According to r2SCAN, Pt5Ge in P-1 has a worst-axis resistivity scaling figure of merit ρ0 × λ of 10.9 ×10⁻¹⁶ Ω m².
At the r²SCAN+U level, BiMnAlO5 in Pbam, #55 shows an electron density-of-states effective mass of 4.3 m_0, an effective density of states at the conduction band edge at 300 K of 2.2e+20 cm^-3, a separation between the lowest conduction band and the next one of the same spin of 0.00 eV, a valence-band hole effective mass of 2.0 m_0, a hole density-of-states effective mass of 2.1 m_0 and an effective valence band density of states (300 K) of 7.4e+19 cm^-3.
According to r2SCAN, YMn2GaC in Cmcm (remark: metallic, and in good metals electrons carry most of the heat) has a Pugh's ductility index (B/G) of 1.46, a vl of 5.41 km s⁻¹, a transverse acoustic velocity of 3.24 km s⁻¹, an average sound velocity of 3.59 km s⁻¹, a Debye temperature θD of 431 K and a κL,min of 1.1 W/mK.
According to r2SCAN, Mg2CuAu4 in I4/mmm, #139 has a DOS at EF with SOC of 0.30 per eV per atom.
According to r²SCAN+rVV10, the 121Sb nuclear gamma resonance (NGR) spectrum of Ba4TiSb4 in P4_2/nmc, #137 has a Sb IS vs. InSb of 1.03 mm/s, a Mössbauer quadrupole coupling of antimony of 2.27 mm/s, an EFG Vzz (Sb) of -5.19 ×10²¹ V/m² and a (Vxx − Vyy)/Vzz at the Sb site of 0.83.
According to r²SCAN+rVV10, C16H30Al2N2O2 in P-1 has a shear modulus G of 6.1 GPa, an elastic modulus of 15.6 GPa, a Poisson's ratio of 0.28, a ρ of 1.27 g/cc, an incompressibility K of 11.4 GPa and a universal elastic anisotropy (AU) of 1.5.
At the r²SCAN+rVV10 level, Rb2U2PuTe6 in C2/m, #12 shows a largest on-site spin moment (sphere-integrated) of 4.97 μB.
According to r²SCAN+rVV10, C14H12ClCoN11 in P2_1, #4 has an elastic modulus c44 of 8.4 GPa, an elastic modulus c55 of 18.2 GPa, an elastic modulus c66 of 4.9 GPa, an elastic modulus c15 of -19.8 GPa, an elastic modulus c25 of 2.6 GPa and an elastic modulus c35 of -9.3 GPa.
According to r2SCAN, MgPt2Ge in Cmcm has a Fermi-level density of states of 0.23 per eV per atom.
At the r2SCAN level, Sr2CaSn9 in P4/mmm, #123 shows a worst-axis resistivity scaling figure of merit ρ0 × λ of 24.2 ×10⁻¹⁶ Ω m².
At the r2SCAN level, Zr2Cu3Zn4 in Fmmm, #69 shows a CIE L* of 83, an a* of 1, a b* coordinate in CIELAB colour space of 3 and a CIELAB chroma C* of 3.
At the r2SCAN level, pyrite-type palladium diselenide shows an elastic modulus c11 of 97.2 GPa, an elastic modulus c12 of 88.1 GPa and an elastic modulus c44 of 27.5 GPa.